First-principles data

Calculations on As4 Ca1 Cu4 F4 Pb3 in I4mm, tetragonal with PET-MAD-S 1.6 (machine-learned potential) yield an E_f of -1.19 eV per atom.